Calculated properties

DFT-r2SCAN run on trigonal Co4 Ge2 Ru3 Si2 [P3m1], Mn at the Ru position (7-fold site), 1 in 9 finished: near-Fermi-level density of states (DOS, window half-width ≈ 0.4 eV) = 0.668 states/eV per atom, spin polarization around the Fermi energy = -21.99 %, cell spin magnetic moment = 18.67 Bohr magnetons, highest spin moment of any atom = 3.355 Bohr magnetons
OFR2 run on monoclinic C7 Hf3 Nb3 Ti1 [Cm] finished: near-Fermi-level density of states (DOS, window half-width ≈ 0.4 eV) = 0.259 states/eV per atom
DFT-r2SCAN run on tetragonal In2 Pd1 [I4/mcm] finished: near-Fermi-level density of states (DOS, window half-width ≈ 0.4 eV) = 0.376 states/eV per atom
DFT-r2SCAN run on Fe2Co3Pd3 [P-4m2], neutral B interstitial, 32-atom cell finished: near-Fermi-level density of states (DOS, window half-width ≈ 0.4 eV) = 0.574 states/eV per atom, spin polarization around the Fermi energy = -55.89 %, cell spin magnetic moment = 49.78 Bohr magnetons, highest spin moment of any atom = 3.362 Bohr magnetons
DFT-PBEsol run on tetragonal Fe1 Ni4 Zn3 [P4/mmm], Pt at the Ni position (next to 4 Ni and 8 Zn), 12.5% Pt finished: near-Fermi-level density of states (DOS, window half-width ≈ 0.4 eV) = 0.565 states/eV per atom, spin polarization around the Fermi energy = -27.49 %, cell spin magnetic moment = 6.71 Bohr magnetons, highest spin moment of any atom = 2.635 Bohr magnetons
DFT-PBEsol run on tetragonal Au2 Ni1 Sc3 [P4/mmm], Cu at the Ni position, 1 in 4 finished: near-Fermi-level density of states (DOS, window half-width ≈ 0.4 eV) = 0.806 states/eV per atom
SOGGA run on cubic Au1 Ba1 Ge1 [P213], In at the Au position, 1 in 8 finished: near-Fermi-level density of states (DOS, window half-width ≈ 0.4 eV) = 0.499 states/eV per atom
DFT-PBEsol run on Au5Ag4Zn4 [P-1], neutral Au interstitial, 26-atom cell (remark: doubtful: the cell, or its vacuum, may be too small for this result) finished: near-Fermi-level density of states (DOS, window half-width ≈ 0.4 eV) = 0.251 states/eV per atom
r²SCAN+SOC run on Ti5GeSb2 [C2/c], In substituting for Ge, 1 in 4 finished: near-Fermi-level density of states (DOS, window half-width ≈ 0.4 eV) = 0.820 states/eV per atom
DFT-HSE06 run on trigonal C1 Hf2 N5 Nb4 [P3m1], neutral N vacancy (site 1 of 5), 48-atom cell finished: near-Fermi-level density of states (DOS, window half-width ≈ 0.4 eV) = 0.255 states/eV per atom
TM run on trigonal P1 Rh1 Ta1 [P31m], neutral antisite Rh on the P sublattice (9-fold site), 27-atom cell (remark: doubtful: the average over energy may be far from the value at the Fermi level itself, and can even change the other way) finished: near-Fermi-level density of states (DOS, window half-width ≈ 0.4 eV) = 0.479 states/eV per atom
optB88-vdW run on monoclinic Al1 Mg6 Zn1 [C2/m], Ga at the Zn position, 1 in 4 finished: near-Fermi-level density of states (DOS, window half-width ≈ 0.4 eV) = 0.372 states/eV per atom
SCAN run on Sc2ZnAl [P4/mmm] finished: near-Fermi-level density of states (DOS, window half-width ≈ 0.4 eV) = 0.567 states/eV per atom
DFT-PBEsol run on tetragonal Pt1 S4 Y5 [I4/mmm], neutral Y vacancy (next to 1 Pt and 5 S), 30-atom cell finished: near-Fermi-level density of states (DOS, window half-width ≈ 0.4 eV) = 0.459 states/eV per atom
DFT-HSE06 run on tetragonal C4 O1 Zr8 [P-4m2], neutral Zr vacancy (site 1 of 4), 26-atom cell finished: near-Fermi-level density of states (DOS, window half-width ≈ 0.4 eV) = 0.380 states/eV per atom
DFT-HSE06 run on tetragonal Ga1 In2 Zr1 [I4/mmm], neutral Zr vacancy, 36-atom cell finished: near-Fermi-level density of states (DOS, window half-width ≈ 0.4 eV) = 0.286 states/eV per atom